[HSE03] ordered InCl0.6I0.4 (space group C2/m, no. 12), (100) surface, 12.7 Å film: ionization potential = 5.44 eV
[BEEF-vdW] ScHf2NbO8 (space group I-4), neutral Hf vacancy (4-fold site), 24-atom cell: theoretical widest gap near the Fermi level = 2.293 eV, theoretical gap between filled and empty levels = 0.233 eV
[LDA] Mg2Cr3GaS8 (space group R-3m, no. 166), Mg_Cr×, 28-atom cell, from the pure elements (remark: not the ground state; doubtful: it includes the strain energy of another functional's geometry): formation energy = -0.72 eV
[r²SCAN] ramsdellite TiO2 (space group Pnma, no. 62), Sb_Ti, 6.25% Sb: lattice constant a = 9.475 Å, lattice constant b = 2.976 Å, lattice constant c = 4.890 Å, mean distance from the doped site to its 6 nearest neighbours = 1.993 Å, change in volume per atom = 1.372 %
[BEEF-vdW] CaHfGeO5 (space group C2/c, no. 15), Cl_O (site 1 of 3), 1 in 20 (remark: doubtful: it includes the strain energy of another functional's geometry): substitution energy = 4.09 eV
[HISS] CrB-type ScSi: density of states within about 0.4 eV of the Fermi level = 0.369 states/eV per atom
[vdW-DF-cx] Ru5CoAl6 (space group P4/mmm, no. 123), N_i×, 24-atom cell: density of states within about 0.4 eV of the Fermi level = 0.599 states/eV per atom
[GGA-PBEsol] La6PtSe5 (space group C2/m, no. 12), V_Se× (site 3 of 3), 36-atom cell: density of states within about 0.4 eV of the Fermi level = 0.677 states/eV per atom